| Formula | Space group | Case | Method | Vacuum work function [eV] |
|---|---|---|---|---|
| Co₈Pt₃ | C2/m, monoclinic | (1 0 0) surface, thickness t = 3.9 Å | r2SCAN | 4.66 |
| Ni₃Rh | P6₃/mmc, hexagonal | (10-10) surface, thickness t = 8.8 Å | TM | 4.95 |
| Cu3Sn | Pm-3m | (311) surface, 10.3 Å film | r2SCAN+SOC | 4.48 |
| HfPd3Al2 | P-3m1 | (10-10) surface, 11.5 Å film | r2SCAN | 3.72 |
| Ir2RhAl8 | Immm | (001) surface, 17.1 Å film | HSE06 | 4.75 |
| PdSi₂Ti₂ | P4/mbm, tetragonal | (1 0 0) surface, thickness t = 9.3 Å | PBEsol | 3.83 |
| MnMoNbTa | F-43m, cubic | (1 1 0) surface, thickness t = 8.8 Å | HSE06 | 4.57 |
| CCr₂Pd₂ | - | (10-11) slab, slab thickness of about 7 Å, indexed in the ordered cell, Cr atoms nearest the surface replaced with Fe | PBEsol | 4.80 |
| LaNi₃Zn₂ | - | (110) slab, slab thickness of about 12 Å, indexed in the ordered cell, Ni atoms nearest the surface replaced with Co | PBEsol | 3.56 |
| C₅Hf₄V | - | (001) slab, slab thickness ca. 11 Å, Miller indices {100} in the underlying cubic lattice, B substitution at the outermost C positions | HSE06 | 5.04 |
| Co2Pt2Ni5 | C2/m | (100) surface, 10.2 Å film | HSE06 | 4.29 |
| Mg₂Si (magnesium silicide) | P4/nmm, tetragonal | (1 0 0) surface, thickness t = 6.2 Å | r2SCAN | 3.98 |